Computed values

PBEsol ΔSCF on r2SCAN geometries gives a Si vacancy defect (VSi) in hafnon (hafnium silicate) (charge -4, atom: O with 2 Hf at 1.93 to 1.97 Å, 1.7 Å from the defect) (remark: such values missed their lab check) an O 1s core-level binding energy shift from the defect-free crystal of -3.13 eV.
r2SCAN ΔSCF on r2SCAN+rVV10 geometries gives an O atom (in C4H11O2Si; bonded to C and Si; accepting an H bond from O) of the adsorbed product of the step O-Si(nPr)(OMe)2* + H2O → O-Si(nPr)(OH)(OMe)* + MeOH (earlier: Si(nPr)(OMe)3 binds at O-H and loses OMe as MeOH) on α-cristobalite SiO2(101) with 4.9 single silanols per nm² (coverage 0.61 per nm²) (remark: not checked against measurements; the product may have lower forms) a core-level O 1s binding-energy shift (relative to O bonded to C and Si in gaseous Si(nPr)(OMe)3) of 0.26 eV, an initial-state part of the O 1s shift (relative to O bonded to C and Si in gaseous Si(nPr)(OMe)3) of 1.00 eV and a final-state (screening) part of the O 1s shift (relative to O bonded to C and Si in gaseous Si(nPr)(OMe)3) of -0.74 eV.
LAK ΔSCF on r2SCAN geometries predicts that an O atom (neighbours In at 2.13 Å (which has 6 O), In at 2.16 Å (4 O), In at 2.20 Å (5 O), In at 2.57 Å (6 O); 2.88 Å from the defect) at an O vacancy holding one H (charge -1; as H on metal; the missing O was bonded to 3 In; nearest metals In at 2.0 Å, In at 2.0 Å, In at 2.2 Å, In at 3.3 Å and In at 3.8 Å) in amorphous In-Zn oxide (In:Zn = 2:1) (remark: not checked against measurements; a learned potential made the glass; the structure isn't a minimum in HSE06; it may ionize in a larger cell; metals trap two of the electrons, and in HSE06 such forms are almost never as stable as charge +1; includes a lasting rearrangement of the glass; without the cell's charged background, about 0.2 eV higher per unit of positive charge) has a ΔE_B(O 1s) with respect to the pristine-film O average of 0.00 eV.
PBEsol ΔSCF on HSE06 geometries predicts that an O atom (bonded to 2 Al at 1.79 to 1.82 Å and 1 Ga at 2.02 Å; 0.6 Å into the amorphous Al2O3 from the interface) in a stack of Al2O3-covered In0.5Ga0.5As(110) (remark: atoms' shifts narrowly missed their lab check; one small model of the interface; the alloy is an ordered stand-in) has an O 1s binding energy shift relative to the average inside the amorphous Al2O3 of -0.77 eV, an O 1s binding energy shift without final-state screening, measured from the average line inside the amorphous Al2O3 of 0.25 eV and a final-state contribution to the O 1s core-level shift relative to the mean line inside the amorphous Al2O3 of -1.02 eV.
HSE06 ΔSCF on r2SCAN geometries predicts that an O atom (neighbours Ga at 1.82 Å (which has 4 O), Ga at 1.86 Å (4 O), Zn at 1.98 Å (5 O); 3.28 Å from the defect) at an O vacancy (charge 0; the missing O was bonded to 2 In and 2 Zn; nearest metals In at 1.4 Å, Zn at 2.0 Å, Zn at 2.0 Å, Zn at 3.3 Å and Ga at 3.3 Å) in amorphous InGaZnO4 generated with a cooling rate of 270 K/ps (remark: not checked against measurements; a learned potential made the glass; the structure isn't a minimum in HSE06; includes a lasting rearrangement of the glass) has a ΔE_B(O 1s) with respect to the pristine-film O average of 0.04 eV.
r2SCAN ΔSCF on r2SCAN+rVV10 geometries predicts that an O atom (bonded to 3 W of the surface) of reacted acetic acid (split into C2H4O (on W) and O (on W)) on bare W(110) (coverage 0.88 per nm²) (remark: not checked against measurements; other products may be lower) has a BE(O 1s) + Φ(adsorbate-free surface) − BE(O 1s, O bonded to C in AcOH gas) of -2.81 eV, an O 1s initial-state shift vs. C-bound O in AcOH(g), adsorbate-free surface work function added of 1.72 eV and a screening term in ΔE_B(O 1s) relative to C-bound O in AcOH(g), with the adsorbate-free work function φ added to the Fermi-referenced E_B of -4.53 eV.
r2SCAN ΔSCF on r2SCAN+rVV10 geometries gives an O atom (in C2H3O2; bonded to C, and to Mg of the surface; accepting an H bond from O; one of 2 alike) of reacted acetic acid (split into C2H3O2 (on Mg) and H (on O)) on clean (100) surface of MgO (at a coverage of 0.71/nm²) (remark: not checked against measurements; other products may be lower) an O 1s binding energy shift relative to O bonded to C in gas-phase AcOH of -2.14 eV, an O 1s initial-state shift vs. C-bound O in AcOH(g) of -0.82 eV and an electronic relaxation part of the oxygen 1s XPS shift, referenced to O attached to C in AcOH vapour of -1.32 eV.
HSE06 ΔSCF on r2SCAN+rVV10 geometries gives an O atom (in C6H18N3O3Zr; bonded to 2 O) of the adsorbed product of the step O-Zr(NMe2)3* + O3 → O-Zr(NMe2)2(NMeCH2-OOOH)* (earlier: Zr(NMe2)4 binds at O-H and loses NMe2 as HNMe2) on hydroxylated (-111) face of monoclinic-phase ZrO2 bearing 4.5 bridging OH groups per square nanometer (at a coverage of 0.75/nm²) (remark: not checked against measurements; the product may have lower forms; less sure, as electrons probably drifted into a level that the hole pulls down) a core-level O 1s binding-energy shift (relative to O bonded to 2 O in gaseous O3) of -7.41 eV.
HSE06 ΔSCF predicts that an O atom (bonded to 2 Ga at 1.78 to 1.93 Å and 1 Al at 1.92 Å; 2.7 Å from the defect's centre; 0.7 Å into the amorphous InGaZnO4 from the interface) at an O vacancy with added F (charge +1; 2.3 Å into the amorphous InGaZnO4 from the interface) in a stack of amorphous InGaZnO4 capped with amorphous Al2O3 (remark: atoms' shifts narrowly missed their lab check; one small model of the interface) has an O 1s CLS vs. mean BE inside defect-free a-InGaZnO4 of 0.64 eV.
r2SCAN ΔSCF gives an O atom (neighbours In at 2.00 Å (which has 5 O), In at 2.03 Å (5 O), In at 2.24 Å (6 O), In at 2.62 Å (6 O); 2.72 Å from the defect) at an O vacancy holding one H (charge +1; as H on metal; the missing O was bonded to 3 In; nearest metals In at 2.0 Å, In at 2.1 Å, In at 2.2 Å, In at 3.7 Å and In at 3.7 Å) in amorphous oxide of In and Ga in the atomic ratio 3:1 (remark: not checked against measurements; a learned potential made the glass; without the cell's charged background, about 0.2 eV higher per unit of positive charge) a ΔE_B(O 1s) with respect to the pristine-film O average of -0.31 eV.
PBEsol ΔSCF on HSE06 geometries gives an O atom (bonded to 1 H at 0.96 Å and 1 Si at 1.60 Å with an angle of 120°; 3.9 Å from the defect's centre; 3.4 Å into the amorphous SiO2 from the interface at the Si face (0001) of 4H-SiC) at interstitial H (charge -1; 4.7 Å into the amorphous SiO2 from the interface at the C face (000-1) of 4H-SiC) in a stack of SiO2 on the basal planes of 4H-SiC (remark: atoms' shifts narrowly missed their lab check; one small model of the interface) an O 1s CLS vs. mean BE inside defect-free a-SiO2 of -1.05 eV, an initial-state component of the O 1s binding-energy shift, referenced to the average peak position inside the pristine a-SiO2 of -1.28 eV and a core-hole screening part of the oxygen 1s XPS peak shift from the mean position inside the defect-free amorphous SiO2 layer of 0.23 eV.
PBEsol ΔSCF on HSE06 geometries gives an O atom (bonded to 2 Si at 1.61 Å with an angle of 158°; 3.4 Å from the defect's centre; 2.2 Å into the amorphous SiO2 from the interface) at interstitial H (charge +1; 4.5 Å into the amorphous SiO2 from the interface) in a stack of SiO2/Si0.75Ge0.25(001) strained to Si (remark: atoms' shifts narrowly missed their lab check; one small model of the interface; the alloy is an ordered stand-in) an O 1s BE shift vs. the same atom without the defect of 0.55 eV, an initial-state component of the O 1s CLS vs. the same atom in the defect-free cell of 0.57 eV and a final-state (screening) contribution to the O 1s binding energy shift relative to the same atom in the defect-free structure of -0.02 eV.
LAK ΔSCF on r2SCAN geometries predicts that an O atom (neighbours Ga at 1.94 Å (which has 5 O), Zn at 2.00 Å (5 O), In at 2.10 Å (5 O)) in amorphous In-Ga-Zn oxide (In:Ga:Zn = 2:1:1) (defect-free, quenched sample 1) (remark: not checked against measurements; a learned potential made the glass) has a ΔE_B(O 1s) with respect to the pristine-film O average of 0.25 eV.
r2SCAN ΔSCF on r2SCAN+rVV10 geometries gives an O atom (in OH; bonded to H, and to 3 Mo of the surface; one of 2 alike) of reacted H2O2 (split into 2 × OH (on Mo)) on clean Mo(110) (at a coverage of 0.89/nm²) (remark: not checked against measurements; other products may be lower) a shift in oxygen 1s binding energy from that of oxygen bonded to hydrogen and oxygen in H2O2 vapour, once the work function of the surface without the adsorbate is added of -3.86 eV, an initial-state part of the O 1s shift (relative to O bonded to H and O in gaseous H2O2, after adding the adsorbate-free surface's work function) of 0.47 eV and a final-state (screening) part of the O 1s shift (relative to O bonded to H and O in gaseous H2O2, after adding the adsorbate-free surface's work function) of -4.33 eV.
r2SCAN ΔSCF on r2SCAN+rVV10 geometries predicts that an O atom (in C2H7HfO3; bonded to H and Hf) of the adsorbed product of the step O-Hf(OMe)3* + H2O → O-Hf(OH)(OMe)2* + MeOH (earlier: Hf(OMe)4 monomer binds at O-H and loses OMe as MeOH) on hydroxylated monoclinic HfO2(-111) surface (2.3 terminal OH/nm², 2.3 bridging OH/nm²) (at a coverage of 0.76/nm²) (remark: not checked against measurements; the product may have lower forms) has an O 1s core-level shift with respect to O bound to 2 H atoms in gaseous H2O of -2.87 eV, an initial-state component of the O 1s binding energy shift with respect to O coordinated by 2 H atoms in gaseous H2O of -0.01 eV and a final-state relaxation contribution to the O 1s chemical shift from oxygen bonded to 2 hydrogen atoms in the free H2O molecule of -2.86 eV.
HSE06 ΔSCF on r2SCAN geometries predicts that the Y-H pair (Y_Zr–H_i) in ordered Hf0.5Zr0.5O2 (Pc) (polar orthorhombic phase, Hf and Zr in alternate (001) planes, charge 0, atom: O with 1 H at 0.98 Å, 2 Hf at 2.14 to 2.22 Å and 1 Y at 2.41 Å, 1.0 Å from the defect) (remark: such values missed their lab check) has an O 1s BE shift referenced to the same crystallographic site in the pristine host of 2.38 eV and an O 1s binding energy minus its site-averaged value in the defect-free lattice of 2.14 eV.
LAK ΔSCF on r2SCAN geometries predicts that an O atom (neighbours Zn at 1.83 Å (which has 3 O), Ga at 1.88 Å (5 O), Zn at 2.15 Å (5 O), In at 2.33 Å (6 O); 2.44 Å from the defect) at an O vacancy holding one H (charge -1; as H on metal; the missing O was bonded to 1 Ga and 3 Zn; nearest metals Zn at 1.7 Å, Zn at 1.8 Å, Zn at 2.3 Å, Ga at 2.8 Å and In at 3.5 Å) in a-InGaZnO (In:Ga:Zn = 1:2:1) (remark: not checked against measurements; a learned potential made the glass; metals trap two of the electrons, and in HSE06 such forms are almost never as stable as charge +1; without the cell's charged background, about 0.2 eV higher per unit of positive charge) has a ΔE_B(O 1s) with respect to the pristine-film O average of -0.01 eV.
HSE06 ΔSCF on r2SCAN geometries gives a vacancy of Ga next to a vacancy of O in β-Ga2O3 (C2/m) (charge -1, on the Ga site with 4 O at 1.84 to 1.87 Å, the Ga site with 4 O at 1.84 to 1.87 Å, the O site with 3 Ga at 1.84 to 1.94 Å and the Ga site with 4 O at 1.84 to 1.87 Å, atom: O with 3 Ga at 1.89 to 1.94 Å, 2.0 Å from the defect) (remark: such values missed their lab check) an O 1s BE shift referenced to the same crystallographic site in the pristine host of -1.67 eV and an O 1s binding energy minus its site-averaged value in the defect-free lattice of -1.57 eV.
LAK ΔSCF on r2SCAN geometries predicts that an O atom (neighbours Ga at 1.83 Å (which has 4 O), Ga at 1.83 Å (4 O), Zn at 2.05 Å (5 O)) in amorphous oxide of Ga and Zn in the atomic ratio 1:1 (melt-quench model no. 1, without defects) (remark: not checked against measurements; a learned potential made the glass) has a ΔE_B(O 1s) with respect to the pristine-film O average of 0.09 eV.
LAK ΔSCF on r2SCAN geometries gives an O atom (neighbours Zn at 2.02 Å (which has 4 O), In at 2.18 Å (6 O), In at 2.19 Å (5 O), In at 2.23 Å (6 O); 2.67 Å from the defect) at interstitial H (charge -1; as H on metal; nearest metals Zn at 1.7 Å, Zn at 1.8 Å, In at 2.2 Å, Zn at 3.3 Å and Zn at 3.3 Å) in amorphous oxide of In and Zn in the atomic ratio 1:1 (remark: not checked against measurements; a learned potential made the glass; usually not the lowest form at this charge; includes a lasting rearrangement of the glass; without the cell's charged background, about 0.2 eV higher per unit of positive charge) a ΔE_B(O 1s) with respect to the pristine-film O average of -0.55 eV.
r2SCAN ΔSCF gives the O-O pair (O_i–O_i) in sapphire (alumina) (charge -2, atom: O with 1 O at 1.42 Å and 2 Al at 1.81 Å, part of the defect) (remark: such values missed their lab check) an O 1s core-level binding energy shift from the defect-free crystal of 1.15 eV, an O 1s BE shift due to initial-state effects, relative to the perfect lattice of 1.31 eV and a final-state contribution to the O 1s core-level shift relative to the perfect crystal of -0.16 eV.
HSE06 ΔSCF on r2SCAN geometries predicts that an O atom (neighbours Ga at 1.82 Å (which has 4 O), Zn at 1.87 Å (4 O), Zn at 1.90 Å (4 O); 2.68 Å from the defect) at interstitial H (charge -1; as H on metal; nearest metals Zn at 1.6 Å, Zn at 1.6 Å, In at 2.7 Å, Zn at 3.1 Å and Zn at 3.2 Å) in amorphous In-Ga-Zn oxide (In:Ga:Zn = 1:3:6) (remark: not checked against measurements; a learned potential made the glass; usually not the lowest form at this charge; includes a lasting rearrangement of the glass; without the cell's charged background, about 0.2 eV higher per unit of positive charge) has a ΔE_B(O 1s) with respect to the pristine-film O average of -0.63 eV.
r2SCAN ΔSCF predicts that a Zr-on-Sn substitution (ZrSn) in rutile tin dioxide (P4_2/mnm) (charge 0, atom: O with 2 Sn at 2.05 to 2.07 Å and 1 Zr at 2.09 Å, 2.1 Å from the defect) (remark: such values missed their lab check) has an O 1s core-level binding energy shift from the defect-free crystal of -0.19 eV, an O 1s BE shift due to initial-state effects, relative to the perfect lattice of -0.20 eV and a final-state contribution to the O 1s core-level shift relative to the perfect crystal of 0.01 eV.
r2SCAN ΔSCF gives an O atom (neighbours Ga at 1.84 Å (which has 4 O), In at 2.13 Å (5 O), In at 2.28 Å (5 O), In at 2.29 Å (6 O); 2.7 Å from the defect) at an O vacancy holding one H (charge +1; as H on metal; the missing O was bonded to 2 In and 1 Ga; nearest metals In at 2.0 Å, In at 2.1 Å, Ga at 2.8 Å, In at 3.1 Å and Ga at 3.2 Å) in amorphous oxide of In and Ga in the atomic ratio 2:1 (remark: not checked against measurements; a learned potential made the glass; includes a lasting rearrangement of the glass; without the cell's charged background, about 0.2 eV higher per unit of positive charge) a ΔE_B(O 1s) with respect to the pristine-film O average of 0.48 eV.
LAK ΔSCF on r2SCAN geometries gives an O atom (neighbours Ga at 1.89 Å (which has 5 O), Zn at 2.01 Å (5 O), In at 2.07 Å (6 O), In at 2.15 Å (6 O)) in a-InGaZnO (In:Ga:Zn = 2:2:1) (melt-quench model no. 5, without defects) (remark: not checked against measurements; a learned potential made the glass) a ΔE_B(O 1s) with respect to the pristine-film O average of 0.33 eV.
r2SCAN ΔSCF on HSE06 geometries gives an O atom (bonded to 2 Si at 1.61 to 1.64 Å with an angle of 124°; 2.4 Å into the amorphous SiO2 from the SiO2/HfO2 interface nearest the channel's lower face) in a stack of HfO2/SiO2 on Si0.75Ge0.25(001) strained to Si (remark: atoms' shifts narrowly missed their lab check; one small model of the interface; the alloy is an ordered stand-in) an O 1s binding energy shift with respect to the average peak position within the amorphous SiO2 on the upper surface of the channel of -0.23 eV.
r2SCAN ΔSCF on r2SCAN+rVV10 geometries predicts that an O atom (in C2HF3O2; bonded to H and C) of reacted CF3COOH (inserted into a surface Si-Si bond) on Si(100)(2×1) with 0.5 ML OH and 0.5 ML H paired on each dimer, with OH confined to one side of the row (at a coverage of 0.85/nm²) (remark: not checked against measurements; other products may be lower) has a binding-energy shift ΔE_b of the O 1s photoemission peak, taking O attached to both H and C in gas-phase CF3COOH as zero of -3.63 eV, an initial-state part of the O 1s shift (relative to O bonded to H and C in gaseous CF3COOH) of -1.39 eV and a final-state (screening) part of the O 1s shift (relative to O bonded to H and C in gaseous CF3COOH) of -2.24 eV.
r2SCAN ΔSCF predicts that an O atom (of a hydroxyl; neighbours Ga at 1.83 Å (which has 4 O), Ga at 2.16 Å (4 O); H at 0.976 Å; 0.98 Å from the defect) at an O vacancy holding two H (charge +2; as one H on metal and a hydroxyl; the missing O was bonded to 3 Ga; nearest metals Ga at 2.0 Å, Ga at 2.2 Å, Ga at 2.6 Å, Ga at 3.2 Å and Ga at 3.4 Å) in amorphous oxide of In and Ga in the atomic ratio 1:5 (remark: a learned potential made the glass; without the cell's charged background, about 0.2 eV higher per unit of positive charge) has a ΔE_B(O 1s) with respect to the pristine-film O average of 0.77 eV.
r2SCAN ΔSCF gives an O atom (bonded to 1 Si at 1.63 Å and 2 Al at 1.78 to 2.00 Å; bonded to the added Si; 3.3 Å into the amorphous Al2O3 from the electrode's outer plane) at Si on Al's site (2.9 Å into the amorphous Al2O3 from the electrode's outer plane) in a stack of amorphous Al2O3 film with Mo(110) top and bottom electrodes and 6.2 × 10¹⁴ cm⁻² of extra oxygen (remark: atoms' shifts narrowly missed their lab check; one small model of the interface; the stack has a lower, rebuilt form; includes a wider rearrangement of the stack) an O 1s BE shift vs. the same atom without the defect of 1.96 eV.
r2SCAN ΔSCF predicts that an O atom (neighbours Zn at 2.01 Å (which has 4 O), Zn at 2.04 Å (4 O), Zn at 2.06 Å (4 O), In at 2.08 Å (4 O); 2.42 Å from the defect) at an O vacancy holding one H (charge +1; as H on metal; the missing O was bonded to 2 In and 2 Zn; nearest metals Zn at 2.0 Å, In at 2.3 Å, Zn at 2.4 Å, In at 2.5 Å and Zn at 2.9 Å) in a-InGaZnO (In:Ga:Zn = 5:1:6) (remark: not checked against measurements; a learned potential made the glass; without the cell's charged background, about 0.2 eV higher per unit of positive charge) has a ΔE_B(O 1s) with respect to the pristine-film O average of 0.13 eV.
r2SCAN ΔSCF on HSE06+D3(BJ) geometries predicts that an O atom (bonded to 2 Al at 1.71 to 1.72 Å with an angle of 116°; 1.4 Å into the amorphous Al2O3 from the interface) in a stack of amorphous Al2O3 on monolayer MoS2 (remark: atoms' shifts narrowly missed their lab check; one small model of the interface) has an O 1s binding energy shift relative to the average inside the amorphous Al2O3 of -0.84 eV.
HSE06 ΔSCF on r2SCAN geometries gives an O atom (of a hydroxyl; neighbours Ga at 2.05 Å (which has 5 O), Ga at 2.09 Å (6 O), In at 2.38 Å (5 O); H at 0.969 Å; 0.97 Å from the defect) at interstitial H (charge -1; as a hydroxyl; nearest metals Ga at 2.3 Å, Ga at 2.4 Å, Ga at 2.5 Å, In at 2.5 Å and In at 2.8 Å) in a-InGaZnO (In:Ga:Zn = 2:3:1) (remark: a learned potential made the glass; it may ionize in a larger cell; metals trap two of the electrons, and in HSE06 such forms are almost never as stable as charge +1; without the cell's charged background, about 0.2 eV higher per unit of positive charge) a ΔE_B(O 1s) with respect to the pristine-film O average of 0.35 eV.